r2SCAN+rVV10 gives lead sesquioxide (No. 14) (+3% uniaxial strain along [100]) a strain energy of 4.883 meV atom⁻¹ and a uniaxial stress (+ tensile, − compressive) of 3.365 GPa. SOGGA predicts that B20 RuGe (P213) (-2% uniaxial strain along [001]) has a strain energy of 3.381 meV atom⁻¹ and a uniaxial stress (+ tensile, − compressive) of -3.918 GPa. PET-OMat-S (machine-learned potential) predicts that NaMg₂AlS₄ (No. 121) (-2.4% biaxial strain in the (100) plane) has a strain energy of 4.969 meV atom⁻¹ and an average in-plane stress (tensile positive) of -1.438 GPa. r2SCAN gives InGa₂Al₃As₆ (No. 156) (+3% biaxial strain in the (0001) plane) a strain energy of 20.53 meV atom⁻¹ and an average in-plane stress (tensile positive) of 4.386 GPa. PET-OMAD-S (machine-learned potential) predicts that α-strontium metasilicate (No. 15) (-0.8% biaxial strain in the (100) plane) has a strain energy of 0.905 meV atom⁻¹ and an average in-plane stress (tensile positive) of -1.245 GPa. N12 predicts that SiN2 (Pa-3) (-2% uniaxial strain along [111]) has a strain energy of 8.292 meV atom⁻¹ and a uniaxial stress (+ tensile, − compressive) of -18.07 GPa. PBEsol predicts that ordered AlP₀.₅Sb₀.₅ (No. 115) (+2% biaxial strain in the (110) plane) has a strain energy of 5.739 meV atom⁻¹ and an average in-plane stress (tensile positive) of 1.867 GPa. LDA gives rock-salt indium(III) nitride (+1% uniaxial strain along [111], other dimensions held) a strain energy of 1.310 meV atom⁻¹ and a uniaxial stress (+ tensile, − compressive) of 3.491 GPa. PET-OMat-S (machine-learned potential) gives L12 CrPt₃ (+1.5% biaxial strain in the (110) plane) a strain energy of 7.471 meV atom⁻¹ and an average in-plane stress (tensile positive) of 5.286 GPa. PET-OMat-S (machine-learned potential) gives CsLiZnF6 (P312) (+4.5% shear strain between [11-20] and [1-100]) a strain energy of 1.115 meV atom⁻¹ and a stress in shear of 0.437 GPa. r2SCAN predicts that Ga₂AlP₃ (No. 119) (+3% biaxial strain in the (001) plane) has a strain energy of 15.38 meV atom⁻¹ and an average in-plane stress (tensile positive) of 4.002 GPa. Tersoff (force field) gives Ge₂Si (No. 44) (-3% uniaxial strain along [001]) a strain energy of 6.755 meV atom⁻¹ and a uniaxial stress (+ tensile, − compressive) of -3.256 GPa. PBEsol predicts that rhombohedral Al4C3 (R-3m) (-2% biaxial strain in the (10-10) plane) has a strain energy of 10.71 meV atom⁻¹ and an average in-plane stress (tensile positive) of -7.643 GPa. r2SCAN gives tetragonal PTO (No. 99) (-1% uniaxial strain along [100]) a strain energy of 0.530 meV atom⁻¹ and a uniaxial stress (+ tensile, − compressive) of -1.278 GPa.